DFT results

When Ga$_{8}$P$_{7}$Sb [I-42m] (+1.6% biaxial strain in the (001) plane, other dimensions held) is calculated with HSE06 hybrid DFT, the average distance from each atom to its closest neighbor is 2.408 Å, the smallest first-neighbour distance of antimony is 2.586 Å and the longest Sb bond length in the first coordination shell is 2.586 Å.